Simulation summary

Within PET-OMat-S (machine-learned potential), tetragonal Fe₈Al (I4/mmm) is found to have a lowest zone-center optical phonon frequency (negative if imaginary) of 127.1 cm-1.
Rb2K2SrCa3Sb4 (Fmm2) was studied in DFT (LDA), where its effective mass of electrons equals 0.21 m_e.
monoclinic Ga₄B₂N₄AsP (Cm) was studied in WC (remark: doubtful), where its effective mass of electrons equals 0.33 m_e.
tetragonal K₂CdSnS₄ (I4̄) (P = 2 GPa) was studied in r2SCAN+D3(BJ)-ATM, where its mean atomic volume equals 26.1 Å^3/atom.